According to r2SCAN+U, Cr7BiBa8F40 in P1 (remark: the magnetic order is undecided) has a maximum on-site magnetic moment of 2.38 μ_B, a μ0M of 0.04 T and a min(E_non-FM) − EFM of -1 meV per magnetic atom.

At the r2SCAN level, Pt7Co in Fm-3m shows a maximum on-site magnetic moment of 2.37 μ_B, a μ0M of 0.46 T, an absolute value of the spin polarization at EF of 16 % and a min(E_non-FM) − EFM of 45 meV per magnetic atom.

According to r2SCAN, RuBi15Y16O48 in P1 (remark: the magnetic order is undecided) has a maximum on-site magnetic moment of 0.63 μ_B, a μ0M of 0.01 T and a min(E_non-FM) − EFM of 0.0 meV per magnetic atom.

At the r2SCAN level, NbRuO4 in C2/m (remark: the magnetic order is undecided) shows a maximum on-site magnetic moment of 0.60 μ_B, a μ0M of 0.00 T, an absolute value of the spin polarization at EF of 0.00 % and a min(E_non-FM) − EFM of -1 meV per magnetic atom.

At the r2SCAN level, Cu7Y2Ba4O15 in Cmmm shows a maximum on-site magnetic moment of 0.45 μ_B, a μ0M of 0.00 T, an absolute value of the spin polarization at EF of 0.00 % and a min(E_non-FM) − EFM of -37 meV per magnetic atom.

According to r2SCAN+rVV10, NiU2Sb4 in P-4m2 has a maximum on-site magnetic moment of 2.34 μ_B, a μ0M of 0.00 T, an absolute value of the spin polarization at EF of 0.00 % and a min(E_non-FM) − EFM of -63 meV per magnetic atom.

At the r2SCAN level, CoV2 in P42/mnm shows a maximum on-site magnetic moment of 0.88 μ_B, a μ0M of 0.00 T, an absolute value of the spin polarization at EF of 0.00 % and a min(E_non-FM) − EFM of -7 meV per magnetic atom.

Experimentally, Co3O4 (Fd-3m) has an ordered moment of 3.4 μB (spinel, for Co, neutron diffraction). According to r2SCAN, Co3O4 in Fd-3m has a maximum on-site magnetic moment of 2.34 μ_B, a μ0M of 0.00 T and a min(E_non-FM) − EFM of -22 meV per magnetic atom.

Measurements on Fe0.9O (alloy, Fm-3m) find a saturation magnetisation of 0.276 T (low temperature, anomalous ferromagnetic-like off-stoichiometric sputtered film, antiferromagnetic in bulk, SQUID magnetometry). According to r2SCAN+U+rVV10, Fe9O10 in P-1 has a maximum on-site magnetic moment of 3.94 μ_B, a μ0M of 0.00 T and a min(E_non-FM) − EFM of -51 meV per magnetic atom.

At the r2SCAN level, MoLaO4 in C2/c shows a maximum on-site magnetic moment of 0.44 μ_B, a μ0M of 0.00 T and a min(E_non-FM) − EFM of -2 meV per magnetic atom.

According to r2SCAN+rVV10, Sn16In31FeSe16 in P2 has a maximum on-site magnetic moment of 3.40 μ_B, a μ0M of 0.00 T, an absolute value of the spin polarization at EF of 0.00 % and a min(E_non-FM) − EFM of -8 meV per magnetic atom.

At the r2SCAN+rVV10 level, FeBi7Sb24Se48 in Cm (remark: the magnetic order is undecided) shows a maximum on-site magnetic moment of 3.63 μ_B, a μ0M of 0.00 T and a min(E_non-FM) − EFM of -1 meV per magnetic atom.

According to r2SCAN, SmFe4Al8 in I4/mmm (remark: 4f moments left out; the magnetic order is undecided) has a maximum on-site magnetic moment of 2.05 μ_B, a μ0M of 0.44 T, an absolute value of the spin polarization at EF of 43 % and a min(E_non-FM) − EFM of 4 meV per magnetic atom.

At the r2SCAN+U+rVV10 level, Mo2VO6 in P42/mnm shows a maximum on-site magnetic moment of 1.13 μ_B, a μ0M of 0.59 T, an absolute value of the spin polarization at EF of 100 % and a min(E_non-FM) − EFM of 17 meV per magnetic atom.

According to HSE06, FeZnLuO4 in P2/m has a maximum on-site magnetic moment of 3.91 μ_B, a μ0M of 0.00 T and a min(E_non-FM) − EFM of -92 meV per magnetic atom.

According to r2SCAN, VTa8Zr7C16 in P-1 has a maximum on-site magnetic moment of 1.32 μ_B, a μ0M of 0.00 T, an absolute value of the spin polarization at EF of 0.00 % and a min(E_non-FM) − EFM of -15 meV per magnetic atom.

According to r2SCAN+rVV10, V2MgO5 in Cmcm has a maximum on-site magnetic moment of 0.68 μ_B, a μ0M of 0.00 T and a min(E_non-FM) − EFM of -4 meV per magnetic atom.

According to r2SCAN, CrVS3 in P21/m has a maximum on-site magnetic moment of 2.69 μ_B, a μ0M of 0.00 T and a min(E_non-FM) − EFM of -17 meV per magnetic atom.

According to r2SCAN+rVV10, Fe2S3 in Cc has a maximum on-site magnetic moment of 3.34 μ_B, a μ0M of 0.00 T and a min(E_non-FM) − EFM of -557.6 meV per magnetic atom.

At the r2SCAN+U level, Li3Ni5O10 in P1 shows a maximum on-site magnetic moment of 1.65 μ_B, a μ0M of 0.00 T and a min(E_non-FM) − EFM of -2 meV per magnetic atom.

According to r2SCAN+rVV10, Mg23Ba6 in Fm-3m (remark: the magnetic order is undecided) has a maximum on-site magnetic moment of 0.03 μ_B, a μ0M of 0.01 T and an absolute value of the spin polarization at EF of 1 %.

According to r2SCAN, antipovite (Cu5O10P2) has a maximum on-site magnetic moment of 0.65 μ_B, a μ0M of 0.00 T and a min(E_non-FM) − EFM of -25 meV per magnetic atom.

According to r2SCAN, Au5Cr in Cmmm has a maximum on-site magnetic moment of 3.83 μ_B, a μ0M of 0.00 T, an absolute value of the spin polarization at EF of 0.00 % and a min(E_non-FM) − EFM of -31 meV per magnetic atom.

At the r2SCAN+rVV10 level, Rh8Li4SbTe3 in Pm-3m shows a maximum on-site magnetic moment of 0.41 μ_B, a μ0M of 0.17 T, an absolute value of the spin polarization at EF of 26 % and a min(E_non-FM) − EFM of 14 meV per magnetic atom.

According to r2SCAN, L21 GaTiFe2 has a maximum on-site magnetic moment of 2.57 μ_B, a μ0M of 0.82 T and an absolute value of the spin polarization at EF of 67 %.

According to r2SCAN, CrZn16Tl15Li16S32 in P1 (remark: the magnetic order is undecided) has a maximum on-site magnetic moment of 3.91 μ_B, a μ0M of 0.03 T and a min(E_non-FM) − EFM of 0.0 meV per magnetic atom.

At the r2SCAN level, CoMoTi4 in P3m1 shows a maximum on-site magnetic moment of 1.17 μ_B, a μ0M of 0.26 T and an absolute value of the spin polarization at EF of 35 %.

At the r2SCAN+rVV10 level, ordered W0.5Mo0.5O2 in P-1 shows a maximum on-site magnetic moment of 0.47 μ_B, a μ0M of 0.00 T and an absolute value of the spin polarization at EF of 0.00 %.

At the r2SCAN level, Sn8MnPb7Te16 in Cm shows a maximum on-site magnetic moment of 4.53 μ_B, a μ0M of 0.00 T and a min(E_non-FM) − EFM of -5 meV per magnetic atom.

According to r2SCAN, SnCoFe2 in F-43m has a maximum on-site magnetic moment of 2.95 μ_B, a μ0M of 1.39 T, an absolute value of the spin polarization at EF of 62 % and a min(E_non-FM) − EFM of 82 meV per magnetic atom.

At the r2SCAN level, Mn4Sr7O15 in P21/c shows a maximum on-site magnetic moment of 2.36 μ_B, a μ0M of 0.00 T and a min(E_non-FM) − EFM of -39.8 meV per magnetic atom.

According to r2SCAN+U+rVV10, Fe2(C2O4)(HPO4)2·2H2O in P-1 has a maximum on-site magnetic moment of 3.98 μ_B, a μ0M of 0.00 T and a min(E_non-FM) − EFM of -14 meV per magnetic atom.